EAM (force field) predicts that Ta2FeCoPd4 [Cmmm] (remark: doubtful: it relaxed to a cell whose proportions differ from the given one's by over 8%) has a lowest optical phonon at the zone centre (negative if imaginary) of 57.60 cm⁻¹. DFT-PBEsol predicts that Y2Ir2Ga [Immm] has an elastic Debye temperature of 251.3 K. revTPSS gives Cd2Be2S3Se [Amm2] (at 5 GPa) a volume of 19 Å³ per atom. DFT-r2SCAN predicts that Ca2Rh3Mg [R-3m] has a formation energy of -0.4 eV per atom. PET-OMat-S (machine-learned potential) predicts that Y3PdZn3Si2 [P-62m] has a formation energy of -0.7 eV per atom. DFT (LDA) gives V6CuAg3 [Amm2] (remark: doubtful: it includes the strain energy of another functional's geometry) a formation energy of 0.1 eV per atom. DFT-PBEsol predicts that Na2SrPbCl6 [R3] (+1.12% shear strain between [11-20] and [1-100]) has a lowest optical phonon at the zone centre (negative if imaginary) of 60.27 cm⁻¹, a mean electronic relative permittivity of 3.062 and a long-wavelength refractive index (mean over directions) of 1.750. PET-OMat-S (machine-learned potential) predicts that BaLa3Zn2 [P4mm] has a lowest optical phonon at the zone centre (negative if imaginary) of 36.63 cm⁻¹. DFT-PBEsol predicts that TiAu2Zn [Fm-3m] has a volume of 16 Å³ per atom. DFT-PBEsol gives K2HgSiSSe3 [Cm] a mean electron effective mass of 0.20 electron masses. PET-MAD-S 1.6+D3(BJ) (machine-learned potential) gives Al4Te3SeAt4 [P1] (at 2 GPa) a lowest optical phonon at the zone centre (negative if imaginary) of 32.10 cm⁻¹. DFT-r2SCAN gives zinc sulphide (ZnS) [P3m1] (+1% biaxial strain in the (10-10) plane) a lowest optical phonon at the zone centre (negative if imaginary) of 27.73 cm⁻¹. HISS predicts that CsRbSn2O3 [R-3m] (remark: without LO-TO splitting) has a highest zone-center phonon frequency of 730 cm⁻¹. DFT-PBEsol gives vanadium aluminum carbide MAX phase [P6_3/mmc] (+3% uniaxial strain along [1-100]) a volume of 12 Å³ per atom. AK13 predicts that SrAgSCl [P4/nmm] (+2.4% uniaxial strain along [001], other dimensions held) has a mean electronic relative permittivity of 4.336 and a long-wavelength refractive index (mean over directions) of 2.082. PET-MAD-S 1.6 (machine-learned potential) predicts that CaCd2Zn2Te5 [R3m] (-1.5% uniaxial strain along [0001]) has a volume of 34 Å³ per atom.